{"formula": "cubic BAs", "sg": "F-43m", "case": "interstitial S, in the lowest form on its migration path", "xc": "HSE06 hybrid DFT", "remark": "not checked against measurements", "relaxation volume (charge 0) [Å³]": 22.1}
{"formula": "wurtzite GaN", "case": "(F_N–Sn_Ga) defect complex, energetically preferred configuration in each charge state", "xc": "HSE06 hybrid DFT", "remark": "the pair may not be bound; not checked against measurements", "relaxation volume (charge +3, Fermi level at the valence band top) [Å³]": 15.0, "relaxation volume (charge +3, Fermi level at the conduction band bottom) [Å³]": 33.3, "slope of the formation energy with tensile biaxial strain in the (001) plane (charge +3, Fermi level at the valence band top) [meV/%]": -408, "slope of the formation energy with tensile strain under uniaxial stress along [100] (charge +3, Fermi level at the valence band top) [meV/%]": -139}